First-principles data

rev-vdW-DF2 gives CH₂NH₂* dissociation into CH₂* and NH₂* on the Co/Si-terminated CoSi₂(110) surface (remark: not checked against measurements) an energy of reaction with all species adsorbed separately of -0.84 eV.
rev-vdW-DF2 predicts that Ti(C₆H₆)₂(NH₃)* dissociation into Ti(C₆H₆)(NH₃)* and C₆H₆* on the N/Ti-terminated TiN(100) surface (remark: this method puts whole depositions too far uphill) has an energy of reaction with all species adsorbed separately of -0.74 eV.
HSE predicts that Cd on Ge's site in cristobalite-like GeSe2 (I-42d) (remark: a further charge may be stable) has a maximum stable charge state of 0.00 e and a lowest stable charge state of -2 e.
HSE06 on r2SCAN geometries predicts that an In atom (bonded to 5 O; to 6 O without the defect; 3.61 Å from the defect) at an O vacancy with one H 3.5 Å away (charge -1; as H on metal; the missing O was bonded to 1 In and 3 Zn; the metals nearest to the vacant site are Zn at 1.5 Å, Zn at 2.0 Å, Zn at 2.1 Å, In at 2.1 Å and In at 3.5 Å) in amorphous In-Zn oxide (In:Zn = 1:3) (remark: such values missed their lab check, which had only other elements; a learned potential made the glass; it may ionize in a larger cell; metals trap two of the electrons, and in HSE06 such forms are almost never as stable as charge +1) has a ¹¹⁵In nuclear quadrupole coupling constant (C_Q) of 302 MHz.
HSE06 on r2SCAN geometries predicts that an O atom (bonded to 3 Ga; 2.58 Å from the defect) at interstitial H (charge -1; as a hydroxyl; nearest metals Zn at 2.5 Å, Ga at 2.5 Å, Zn at 2.6 Å, Ga at 2.8 Å and Ga at 3.0 Å) in amorphous Ga-Zn-O with Ga:Zn = 5:1 (remark: such values missed their lab check; a learned potential made the glass; metals trap two of the electrons) has a ¹⁷O NMR quadrupolar coupling parameter C_Q of 6.96 MHz.
r2SCAN-D4/SMD//B3LYP-D4 predicts that the aqueous cleavage of the Si-O bond of Si(OH)2-O in the ring Si(OH)2O(SiH2O)2 (a cluster model of strained SiO2) by OH⁻ with N(CH3)4⁺ (3 additional explicit water molecules, 1 M preassociated etchant, associative pathway) (remark: this method missed its lab check; the change with temperature is unreliable) has a common logarithm of the transition-state theory (TST) rate per bond per second with 1 molar pre-associated etchant at 80 °C of 4.7.
LAK on r2SCAN geometries gives an O atom (bonded to 3 In and 1 Ga; 3.70 Å from the defect) at an O vacancy holding one H (charge +1; as H on metal; the missing O was bonded to 2 In and 1 Ga; nearest metals In at 2.0 Å, Ga at 2.0 Å, In at 2.1 Å, Ga at 3.2 Å and Zn at 3.6 Å) in In-Ga-Zn oxide (amorphous, 2:1:2 metal atomic ratio) (remark: such values missed their lab check; a learned potential made the glass; includes a lasting rearrangement of the glass) a ¹⁷O NMR quadrupolar coupling parameter C_Q of 1.87 MHz.
DD-PBE0 on r2SCAN+rVV10 geometries predicts that perovskite BaTiO3 with 2 Gd for Ba and 1 Ba vacancy in 8 formula units (lowest arrangement found, stress-free, space group P4mm) (remark: not checked against measurements; functionals give different forms of the perovskite cell; 4f levels left out) has a calculated E_gap of 3.56 eV.
PBEsol + Landauer transport predicts that Ni at the (202̄1)[12̄10] symmetric tilt grain boundary in hcp Ru (taking the place of ruthenium atoms, 4.18 solute atoms per square nanometre) (remark: the same calculation in r2SCAN missed its lab check on pure metals' clean boundaries; may not be converged) has an increase in resistance-area product over the clean boundary of 0.235 fΩ m², a resistance-area product of 0.707 fΩ m², a mean electron reflection probability of 51.4 % and a Landauer conductance per unit cross-sectional area of 0.7271 ×10¹⁵ S/m².
PBEsol on r2SCAN geometries predicts that the point defect Irᵢ in NbSi₂ (niobium disilicide) (P6₂22) (remark: not checked against measurements) has a dissolution energy of Ir, referenced to bulk Ir of 2.42 eV.
r2SCAN on r2SCAN+rVV10 geometries predicts that a surface O atom (bonded to H and Hf, and to In of the adsorbate; accepting an H bond from O; 0.3 Å below the adsorbate-free surface's top heavy atom) beside the adsorbed product of the step O-H* + InMe3 → O-InMe2* + CH4 on hydroxylated monoclinic HfO2(-111), with 2.3 terminal OH, 2.3 bridging OH and 2.3 H2O per nm² (coverage 0.76 per nm²) (remark: the product may have lower forms) has a Q_Bader of O (ground state) of -1.33 e and a Bader atomic charge q(O) in the core-hole final state, hole charge counted of -0.84 e.
r²SCAN predicts that O interstitial near the interface of SiO₂ and Si₀.₇₅Ge₀.₂₅(001) strained to Si (1.8 Å into Si₀.₇₅Ge₀.₂₅ from interface 1, Si coordination 2 (charge 0) and 2 (charge -2)) (remark: one site in one model; one charge is only metastable; the defect moves or rebonds away from this site; its depth differs with its charge; the same calculation in HSE06 missed its lab check) has a (0/-2) charge transition level above the VBM of Si₀.₇₅Ge₀.₂₅ of 2.09 eV.
rev-vdW-DF2 gives the surface reaction cyclo[C(CHCHO)CHCHCHCH](ads) → cyclo[C(CHCO)CHCHCHCH](ads) + H(ads) on Rh(100) a carbon-hydrogen distance in the activated complex (bond being broken) of 1.56 angstrom, a ν‡ (magnitude of the imaginary frequency, fixed slab) of 764 cm⁻¹, a q_ads(TS), net Bader charge of -0.51 e and a zero-point energy correction to the forward activation energy of -0.14 eV.
optB88-vdW//rev-vdW-DF2 gives the reaction Mo(NH3)(CO)6* → Mo(CO)6* + NH3* on Mo/N-terminated β-Mo2N(001) (remark: this method puts whole depositions too far uphill; the program warned about an electronic state) an energy of reaction with all species adsorbed separately of -2.02 eV.
LAK on r2SCAN geometries gives an O atom (bonded to 1 Ga and 3 Zn at 1.86 to 2.10 Å) in amorphous Ga-Zn oxide (Ga:Zn = 1:5) (defect-free, quenched sample 6) (remark: such values missed their lab check; a learned potential made the glass; the sign means little, as η is near 1) a ¹⁷O NMR quadrupolar coupling parameter C_Q of -2.74 MHz.
r2SCAN on HSE06 geometries gives Sc on Al's site next to interstitial H in wurtzite AlN (P63mc) (charge 0, spin 1/2, about Cs symmetry, nucleus: N with 4 Al at 1.88 to 1.91 Å, 2.33 Å from the atom with the most spin) (remark: this charge is never the stable one; in a test radical the isotropic part was over 25% off the all-electron value) an isotropic hyperfine parameter A_iso of ¹⁴N of 8.87 MHz and a nitrogen-14 anisotropic hyperfine parameter (A∥ − a)/2 of 3.20 MHz.
PBEsol on r2SCAN+rVV10 geometries predicts that KNbO₃ in its perovskite form ((111) film, +2% equibiaxial in-plane strain, Cm phase, pseudocubic axes labelled so that a ≤ b ≤ c) (remark: not checked against measurements) has a mean Born effective charge Z*_aa of O of -2.90 e, an avg. O Born effective charge (BEC, bb component) of -2.88 e and a site-averaged BEC of O along c of -2.88 e.
TASK predicts that an Al vacancy near the pseudomorphic Al₀.₂₅Ga₀.₇₅N/GaN(0001) interface (Al₀.₂₅Ga₀.₇₅N side of interface 2, which is the N-polar (0001̄) face of GaN, 3.5 Å in, 4 N nearest neighbours) (remark: one site in one model; a metastable level in HSE06; the defect moves or rebonds away from this site; the same calculation in HSE06 missed its lab check) has a (+3/+2) charge transition level above the VBM of GaN of 0.59 eV.
r2SCAN on HSE06 geometries predicts that the Be_B–C_N complex in h-boron nitride (at the measured lattice, charge 0, spin 1, about C2v symmetry, nucleus: Be with 2 N at 1.51 Å and 1 C at 1.76 Å, part of the defect, 1.76 Å from the atom with the most spin) (remark: the ground state is unsure) has an isotropic part of the beryllium-9 hyperfine coupling tensor of -3.90 MHz, a ⁹Be dipolar HFC constant A_dip (A∥ = A_iso + 2A_dip) of -2.95 MHz, an e²qQ/h (⁹Be) of -2.57 MHz and an atomic spin population (Voronoi partitioning) of 0.169 electrons.
HSE06 on r2SCAN+rVV10 geometries predicts that antipolar orthorhombic (Pbca) Hf0.5Zr0.5O2 with Ba on 3.12% of the cation sites and compensating vacancies on 1.56% of the O sites (clamped to the polar phase's (001) plane at +2% biaxial strain, in its own lowest orientation, one quasi-random Zr16Hf15BaO63 cell) (remark: not checked against measurements) has a relative energy with respect to the ferroelectric Pca2_1 film of -20.3 meV per formula unit.
PW6B95-D3(BJ)//ωB97X-D3(BJ) gives Cu(acac)2 + O → Cu(CH₃C(O)CHC(CH₂)O)(acac) + OH in the gas phase (acac: acetylacetonate) (remark: the same calculation in ωB97M-V missed its lab check on activation energies) a ΔH‡ for the quartet channel at T = 298 K referenced to the isolated reactants of 6.2 kJ mol⁻¹.
rev-vdW-DF2 gives WCl6 adsorbed on Si-terminated tetragonal WSi2(112) precovered with 7.2 H per nm² (1.24 nm² cell) (remark: the layer rearranges into a higher form than its reference, and a lower one may exist; a ligand has nearly left the adsorbed molecule) a closest Cl(ads)–Si(surf) contact of 2.16 angstrom and a max. W-Cl bond length (adsorbate) of 2.77 angstrom.
G0W0 from r2SCAN + r2SCAN relaxation energies predicts that the point defect Co_La in hexagonal lanthana (P3̄m1) (remark: less sure for a partly filled d or f shell; r2SCAN misplaces the host's 4f levels; a charge may not be stable; an unsure finite-size correction; the host's gap may be too narrow; not converged with the cell's size; not checked against measurements) has an E(3−/4−) - E_VBM of 5.21 eV.
PBEsol on rescaled r2SCAN geometries gives a free-standing 0.8 nm thick (100) film of AuAl2 (Fm-3m) (5 atomic layers, both faces Al-terminated, 300 K, current along [011]) (remark: not checked against measurements) a ballistic conductance divided by width (G_b/W) of 10.0 G₀/nm, a ballistic conductance per unit cross-sectional area of 0.970 ×10¹⁵ S/m², a per-area ballistic conductance ratio (G/A)/(G/A)_bulk of 1.35 and a conductivity normalised by its bulk value at the same constant τ of 0.937.
RPBE gives migration of the I interstitial in Ni (nickel) (Fm3̄m) (ferromagnetic, at rest I takes a site of Ni and pushes that atom out, at the highest saddle for diffusion in three dimensions, I next to 8 Ni, host Ni displaced off the lattice sites) a lower vibrational energy ħω of I perpendicular to the migration path (host atoms fixed) of 23 meV and a higher vibrational energy ħω of I perpendicular to the migration path (host atoms fixed) of 24 meV.
DD-RSH-CAM predicts that the point defect Pd_Zn in ZnTe (zinc telluride) has a zero-phonon line (ZPL) for electron capture at q = 0 of 1.89 eV, an E_rel (e⁻ capture at q = 0) of 0.20 eV, a mean phonon energy of the q → q − 1 electron-capture transition with q = 0 of 18 meV, a lower limit on the Huang–Rhys factor for electron capture by a center of charge 0 of 11.3, a classical nonradiative multiphonon (NMP) barrier for electron capture in charge state 0 of 3.46 eV and an E_em (radiative e⁻ capture, initial charge 0) of 1.68 eV.
r2SCAN on HSE06 geometries predicts that the point defect Zr_Y in bixbyite yttria (charge 0, spin 1/2, on the Y site with 6 O at a mean 2.28 Å, about C3 symmetry, nucleus: O with 4 Y at 2.24 to 2.31 Å, 4.09 Å from the atom with the most spin, mean of 3 alike) (remark: in a test radical the isotropic part was over 25% off the all-electron value) has a ¹⁷O Fermi contact term of -9.91 MHz and an anisotropic ¹⁷O hyperfine coupling constant b (A∥ = a + 2b) of -2.27 MHz.
HSE predicts that interstitial Ag in In3AlAs4 (P-43m) (an ordered alloy) (remark: a lower state may be missing; this method missed its lab check) has a maximum stable charge state of 1 e and a lowest stable charge state of 0.00 e.
r²SCAN gives an In atom (bonded to 5 O; 3.96 Å from the defect) at interstitial H (charge -1; as H on metal; nearest metals Ga at 1.7 Å, In at 1.9 Å, Ga at 2.9 Å, Ga at 3.0 Å and In at 3.5 Å) in amorphous In-Ga-O with In:Ga = 1:1 (remark: such values missed their lab check, which had only other elements; a learned potential made the glass; usually not the lowest form at this charge) a ¹¹⁵In nuclear quadrupole coupling constant (C_Q) of 289 MHz and a η_Q of 0.72.
r2SCAN-D4//rev-vdW-DF2 gives solid Co(hfac)2(H2O)2 (crystal of discrete molecules packed in C2/c, 2 f.u. in the primitive cell) (remark: the same calculation in rev-vdW-DF2 missed its lab check on differences between like compounds; the crystal has an imaginary mode) an electronic sublimation energy (no vibrational corrections) of 176.7 kJ mol⁻¹, a sublimation enthalpy ΔH_sub at 298 K of 170.5 kJ mol⁻¹ and a static sublimation energy (D4 dispersion term only) of 64.6 kJ mol⁻¹.
r²SCAN predicts that a Zn atom (neighbours O at 1.94, 1.97, 1.99 and 2.02 Å; nearest metal Zn at 2.72 Å; 4.17 Å from the defect) at an O vacancy with one H 2.1 Å away (charge 0; as H on metal; the missing O was bonded to 1 Ga and 3 Zn; the metals nearest to the vacant site are Ga at 1.7 Å, Zn at 2.1 Å, Zn at 2.4 Å, Zn at 2.4 Å and Zn at 3.3 Å) in amorphous Ga-Zn oxide (Ga:Zn = 1:2) (remark: a learned potential made the glass; it may ionize in a larger cell; this form is never the stable one in HSE06) has a N_s↑ − N_s↓ in the atom's PAW sphere of 0.006 electrons, a p-projected spin density integrated over the atomic PAW sphere of 0.004 electrons and a net spin of d character in the atom's projector augmented-wave sphere of 0.001 electrons.
r2SCAN+rVV10 gives the etch step *OH + *OH → *O + H2O(g) (H2O forming from OH and a neighbouring OH; once the site has reacted with 2 HF) on clean rutile GeO₂(110) surface (1.07 nm² slab model) (remark: not checked against measurements; other bonds change too; sensitive to the slab's thickness; the initial surface may have a lower form) a reaction energy (to the separated products, at the best site found) of 2.08 eV.